Calculated properties

Calculations on FeTlO2 [P2_1] with r²SCAN+rVV10 yield an energy gain of the lowest magnetic state found (collinear or noncollinear) over the trial's own order of 23.5 meV per magnetic atom, a frozen-geometry noncollinear (NCL) energy gain of 16.4 meV per magnetic atom, an angle between the nearest non-collinear spins of 134 °, an energy gain of noncollinear order over the lowest collinear state of 23.5 meV per magnetic atom, an energy gain of noncoplanar order over the lowest coplanar or collinear state of 0.0 meV per magnetic atom and a ΔE = E(FM) − E(lowest order, noncollinear included) of 413 meV per magnetic atom. With r²SCAN+U, we obtain for YCu6O8 [Fm-3m] an energy gain of the lowest magnetic state found (collinear or noncollinear) over the trial's own order of 0.0 meV per magnetic atom, a frozen-geometry noncollinear (NCL) energy gain of 0.0 meV per magnetic atom, an energy gain of noncollinear order over the lowest collinear state of 0.0 meV per magnetic atom, an energy gain of noncoplanar order over the lowest coplanar or collinear state of 0.0 meV per magnetic atom, a ΔE = E(FM) − E(lowest order, noncollinear included) of 29 meV per magnetic atom and a net magnetization μ₀M with unconstrained spin directions of 0.06 T. Calculations on IrZnCa2O6 [P2_1/c] with DFT-r2SCAN yield an energy gain of the lowest magnetic state found (collinear or noncollinear) over the trial's own order of 0.0 meV per magnetic atom, a frozen-geometry noncollinear (NCL) energy gain of 0.0 meV per magnetic atom, an energy gain of noncollinear order over the lowest collinear state of 0.0 meV per magnetic atom, an energy gain of noncoplanar order over the lowest coplanar or collinear state of 0.0 meV per magnetic atom, a ΔE = E(FM) − E(lowest order, noncollinear included) of 31 meV per magnetic atom and a net magnetization μ₀M with unconstrained spin directions of 0.00 T. Calculations on Na2Mn3O4 [P-3m1] with r²SCAN+U yield an energy gain of the lowest magnetic state found (collinear or noncollinear) over the trial's own order of 5.0 meV per magnetic atom, a frozen-geometry noncollinear (NCL) energy gain of 7.5 meV per magnetic atom, an angle between the nearest non-collinear spins of 120 °, an energy gain of noncollinear order over the lowest collinear state of 5.0 meV per magnetic atom, an energy gain of noncoplanar order over the lowest coplanar or collinear state of 0.0 meV per magnetic atom and a ΔE = E(FM) − E(lowest order, noncollinear included) of 249 meV per magnetic atom. With r²SCAN+U, we obtain for Rh2FeCuO5 [P-6m2] an energy gain of the lowest magnetic state found (collinear or noncollinear) over the trial's own order of 19.1 meV per magnetic atom, a frozen-geometry noncollinear (NCL) energy gain of 23.7 meV per magnetic atom, an angle between the nearest non-collinear spins of 120 °, an energy gain of noncollinear order over the lowest collinear state of 19.1 meV per magnetic atom, an energy gain of noncoplanar order over the lowest coplanar or collinear state of 0.0 meV per magnetic atom and a net magnetization μ₀M with unconstrained spin directions of 0.00 T. With r²SCAN+U, we obtain for cubic Mn3B7O13I boracite an energy gain of the lowest magnetic state found (collinear or noncollinear) over the trial's own order of 0.0 meV per magnetic atom, a frozen-geometry noncollinear (NCL) energy gain of 0.0 meV per magnetic atom, an energy gain of noncollinear order over the lowest collinear state of 0.0 meV per magnetic atom, an energy gain of noncoplanar order over the lowest coplanar or collinear state of 0.0 meV per magnetic atom, a ΔE = E(FM) − E(lowest order, noncollinear included) of 16 meV per magnetic atom and a net magnetization μ₀M with unconstrained spin directions of 0.00 T. Calculations on In3Fe2MnO9 [Cmcm] with r²SCAN+U yield an energy gain of the lowest magnetic state found (collinear or noncollinear) over the trial's own order of 4.4 meV per magnetic atom, a frozen-geometry noncollinear (NCL) energy gain of 3.0 meV per magnetic atom, an angle between the nearest non-collinear spins of 103 °, an energy gain of noncollinear order over the lowest collinear state of 2.3 meV per magnetic atom, an energy gain of noncoplanar order over the lowest coplanar or collinear state of 0.0 meV per magnetic atom and a ΔE = E(FM) − E(lowest order, noncollinear included) of 181 meV per magnetic atom. Calculations on K3OsNb2O9 [P4/mmm] with DFT-r2SCAN yield an energy gain of the lowest magnetic state found (collinear or noncollinear) over the trial's own order of 0.0 meV per magnetic atom, a frozen-geometry noncollinear (NCL) energy gain of 0.0 meV per magnetic atom, an energy gain of noncollinear order over the lowest collinear state of 0.0 meV per magnetic atom, an energy gain of noncoplanar order over the lowest coplanar or collinear state of 0.0 meV per magnetic atom, a ΔE = E(FM) − E(lowest order, noncollinear included) of 223 meV per magnetic atom and a net magnetization μ₀M with unconstrained spin directions of 0.00 T. With r²SCAN+U, we obtain for Tc4MnCu2CaO12 [Immm] an energy gain of the lowest magnetic state found (collinear or noncollinear) over the trial's own order of 9.3 meV per magnetic atom, a frozen-geometry noncollinear (NCL) energy gain of 12.4 meV per magnetic atom, an angle between the nearest non-collinear spins of 112 °, an energy gain of noncollinear order over the lowest collinear state of 9.3 meV per magnetic atom, an energy gain of noncoplanar order over the lowest coplanar or collinear state of 0.0 meV per magnetic atom and a ΔE = E(FM) − E(lowest order, noncollinear included) of 195 meV per magnetic atom. With r²SCAN+U, we obtain for NaMnFe3W2O12 [R3] an energy gain of the lowest magnetic state found (collinear or noncollinear) over the trial's own order of 12.0 meV per magnetic atom, a frozen-geometry noncollinear (NCL) energy gain of 14.6 meV per magnetic atom, an energy gain of noncollinear order over the lowest collinear state of 11.8 meV per magnetic atom, an energy gain of noncoplanar order over the lowest coplanar or collinear state of 0.0 meV per magnetic atom and a ΔE = E(FM) − E(lowest order, noncollinear included) of 197 meV per magnetic atom. With r²SCAN+U, we obtain for WZn2O4 [P4_122] an energy gain of the lowest magnetic state found (collinear or noncollinear) over the trial's own order of 0.0 meV per magnetic atom, a frozen-geometry noncollinear (NCL) energy gain of 0.0 meV per magnetic atom, an energy gain of noncollinear order over the lowest collinear state of 0.0 meV per magnetic atom, an energy gain of noncoplanar order over the lowest coplanar or collinear state of 0.0 meV per magnetic atom, a ΔE = E(FM) − E(lowest order, noncollinear included) of 106 meV per magnetic atom and a net magnetization μ₀M with unconstrained spin directions of 0.00 T. Calculations on RuCuO2 [P2_1/m] with r²SCAN+U yield an energy gain of the lowest magnetic state found (collinear or noncollinear) over the trial's own order of 0.0 meV per magnetic atom, a frozen-geometry noncollinear (NCL) energy gain of 0.0 meV per magnetic atom, an energy gain of noncollinear order over the lowest collinear state of 0.0 meV per magnetic atom, an energy gain of noncoplanar order over the lowest coplanar or collinear state of 0.0 meV per magnetic atom, a ΔE = E(FM) − E(lowest order, noncollinear included) of 1 meV per magnetic atom and a net magnetization μ₀M with unconstrained spin directions of 0.00 T. Calculations on Mn3S4 [C2/m] with r²SCAN+rVV10 yield an energy gain of the lowest magnetic state found (collinear or noncollinear) over the trial's own order of 0.0 meV per magnetic atom, a frozen-geometry noncollinear (NCL) energy gain of 0.0 meV per magnetic atom, an energy gain of noncollinear order over the lowest collinear state of 0.0 meV per magnetic atom, an energy gain of noncoplanar order over the lowest coplanar or collinear state of 0.0 meV per magnetic atom, a net magnetization μ₀M with unconstrained spin directions of 0.00 T and a net magnetization per magnetic atom after relaxation of the spin directions of 0.00 μB. With r²SCAN+U, we obtain for AgFeF5 [C2/c] an energy gain of the lowest magnetic state found (collinear or noncollinear) over the trial's own order of 0.0 meV per magnetic atom, a frozen-geometry noncollinear (NCL) energy gain of 0.0 meV per magnetic atom, an energy gain of noncollinear order over the lowest collinear state of 0.0 meV per magnetic atom, an energy gain of noncoplanar order over the lowest coplanar or collinear state of 0.0 meV per magnetic atom, a ΔE = E(FM) − E(lowest order, noncollinear included) of 134 meV per magnetic atom and a net magnetization μ₀M with unconstrained spin directions of 0.00 T. With DFT-r2SCAN, we obtain for Fe2Mg8O11 [P-3m1] an energy gain of the lowest magnetic state found (collinear or noncollinear) over the trial's own order of 31.1 meV per magnetic atom, a frozen-geometry noncollinear (NCL) energy gain of 39.3 meV per magnetic atom, an angle between the nearest non-collinear spins of 120 °, an energy gain of noncollinear order over the lowest collinear state of 31.1 meV per magnetic atom, an energy gain of noncoplanar order over the lowest coplanar or collinear state of 0.0 meV per magnetic atom and a ΔE = E(FM) − E(lowest order, noncollinear included) of 387 meV per magnetic atom. Calculations on Ru2Mg2O7 [I4_122] with DFT-r2SCAN yield an energy gain of the lowest magnetic state found (collinear or noncollinear) over the trial's own order of 0.0 meV per magnetic atom, a frozen-geometry noncollinear (NCL) energy gain of 0.0 meV per magnetic atom, an energy gain of noncollinear order over the lowest collinear state of 0.0 meV per magnetic atom, an energy gain of noncoplanar order over the lowest coplanar or collinear state of 0.0 meV per magnetic atom, a ΔE = E(FM) − E(lowest order, noncollinear included) of 166 meV per magnetic atom and a net magnetization μ₀M with unconstrained spin directions of 0.00 T.